DFT results

Calculations on a C atom (in C10H9Ru; bonded to H, 2 C and Ru, and to Ru of the surface) of reacted RuCp2 (split into C10H9Ru (on Al and Ru) and H (on Ru)) on bare, unpassivated (110) RuAl (coverage 1.00 × 10¹⁴ cm⁻²) with RPBE ΔSCF on r²SCAN+rVV10 geometries (remark: not checked against measurements; other products may be lower) yield a ΔBE(C 1s) vs. C bonded to H, 2 C and Ru in RuCp2(g) after adding Φ of the adsorbate-free surface of -0.93 eV.